Calculated properties

| crystal | space group | case | theory | remark | result |
|---|---|---|---|---|---|
| amorphous mixed oxide of indium, gallium and zinc in the atomic proportions 4:1:1 | - | O atom (bonded to 3 In and 1 Zn; 2.80 Å from the defect) at an O vacancy (charge +2; the missing O was bonded to 2 In and 1 Ga; nearest metals Ga at 2.2 Å, In at 2.3 Å, In at 2.4 Å, Zn at 3.0 Å and In at 3.0 Å) | HSE06 on r2SCAN geometries | such values missed their lab check; a learned potential made the glass; includes a lasting rearrangement of the glass | ¹⁷O C_Q -3.03 MHz |
| NbAl$_3$ (niobium trialuminide) | I4/mmm, tetragonal | vacancy-mediated rhenium diffusion, initial configuration Re on Al site plus V(Al), ground-state pair has Re shifted to the Nb site | DFT (r2SCAN) | - | q$_{Bader}$(Re) at the transition state -2.52 e; magnetic moment of Re at the transition state 0 Bohr magnetons; relaxation volume at the saddle point -1.5 Å³; minimum Re-Al distance at the transition state 2.68 Å; minimum Re-Nb distance at the transition state 2.70 Å |
| Ga$_2$O$_3$ in the amorphous state | - | Ga atom (neighbours O at 1.83, 1.84, 1.88 and 1.91 Å; nearest metal Ga at 3.06 Å; 2.39 Å from the defect) at interstitial H (charge +1; as a hydroxyl; nearest metals Ga at 2.3 Å, Ga at 2.4 Å, Ga at 2.7 Å, Ga at 2.7 Å and Ga at 3.0 Å) | HSE06 on r2SCAN geometries | such values missed their lab check; a learned potential made the glass | ⁷¹Ga quadrupolar coupling constant C_Q 21.0 MHz; EFG tensor asymmetry 0.20 |
| Si$_2$CN$_4$ (silicon carbodiimide nitride) | Aea2, orthorhombic | iron interstitial | DD-RSH-CAM | a lower state may be missing; less sure for a partly filled d or f shell; this method missed its lab check | ε(2+/1+) − E$_v$ 3.78 eV; E$_c$ − ε(2+/1+) 3.68 eV; ε(1+/1−) − E$_v$ 4.79 eV; E$_c$ − ε(1+/1−) 2.66 eV |
| hexagonal lanthanum oxide | P$\bar{3}$m1, trigonal | nitrogen-on-oxygen substitution complexed with an aluminum-on-lanthanum substitution, lowest-energy structure taken separately for each charge | DFT (r2SCAN) | not checked against measurements | relaxation volume at charge +4, Fermi level at the top of the valence band 9.9 Å³; relaxation volume for q = +4, E$_F$ at the CBM 11.0 Å³ |
| AbbA BaaB AccA CaaC-stacked 4-layer GaSe | - | atomic planes listed from the bottom, A/B/C for anions and a/b/c for cations | HSE06 on r2SCAN+rVV10 geometries | not checked against measurements | E$_{VBM}$ − E$_{vac}$(top) at 0.08 of the way from Γ to M -5.740 eV; projected weight of the highest-energy valence band state on layer 1 from the bottom 13 %; projected weight of the highest-energy valence band state on layer 2 from the bottom 36 %; projected weight of the highest-energy valence band state on layer 3 from the bottom 37 %; projected weight of the highest-energy valence band state on layer 4 from the bottom 14 %; conduction band edge at Γ with respect to the vacuum level above the slab -3.611 eV |
| W(NtBu)2(NMe2)2 adsorbed on bare Ta(110) | - | non-dissociative adsorption, θ = 0.81 nm⁻² | rev-vdW-DF2 | at best metastable, as a reacted form is lower in r2SCAN+rVV10 | shortest adsorbate–surface W–Ta distance 2.71 Å |
| pristine Rh(111) slab | - | band of the C-H stretch of CH bonded to two C and Rh (the lower in wavenumber of 2 such; one mode per cell) at the reacting site before the step C5H5* + H* → CpH (earlier: CpH dissociates at a bond to H), A$_{cell}$ = 1.0 nm² | rev-vdW-DF2 | - | average length of the stretching bonds 1.097 Å |
| single silver atom substituted into the molybdenum lattice 0.7 Å beneath the (111) face | - | - | rev-vdW-DF2 | - | perpendicular height of silver measured from the outermost atoms of the clean surface -0.46 Å; off-site displacement of Ag 0.26 Å; closest silver–molybdenum contact distance 2.74 Å; atoms-in-molecules (AIM) charge of silver -0.61 e; maximum host-atom displacement 0.13 Å |
| the gas-phase protolysis Ti(CH3)Cl3 + HN(CH3)2 → Ti(N(CH3)2)(CH3)Cl2 + HCl | - | - | ωB97X-D3(BJ) | - | length of the reacting Ti–Cl bond in the first reactant 2.17 Å; Mayer bond order of the reacting Ti-Cl bond in the first reactant 1.15; Hirshfeld charge of Ti in the first reactant 0.45 e; second reactant's reacting H–N bond length 1.01 Å; Mayer bond order of the reacting H-N bond in the second reactant 0.98 |
| the reaction Pt(Cp)* + O* → Pt* + cyclo[CH(O)CHCHCHCH]* on Pt(111) | - | - | r2SCAN+rVV10//rev-vdW-DF2 | the same calculation in rev-vdW-DF2 missed its lab check; the saddle is only one stage's, and another may be higher; a much lower path may exist; DFT didn't follow the whole path | activation barrier with respect to the separately adsorbed reactants 1.58 eV |
| hydroxylated wurtzite ZnO(10$\bar{1}$0) slab with surface densities of 3.0 terminal OH, 3.0 bridging OH and 3.0 H$_2$O per nm² | - | surface O atom (bonded to H and Zn, and to Zr of the adsorbate; donating an H bond to O; level with the adsorbate-free surface's top heavy atom) beside the adsorbed product of the step O-H* + Zr(NMe2)4 → O-Zr(NMe2)3* + HNMe2, θ = 0.75 nm⁻² | r2SCAN+rVV10 | the product may have lower forms | oxygen–hydrogen bond length 0.99 Å; oxygen–zinc bond length 1.94 Å; distance from surface O to the bonded Zr atom of the adsorbate 2.13 Å; r(H···O) as hydrogen-bond donor 1.74 Å |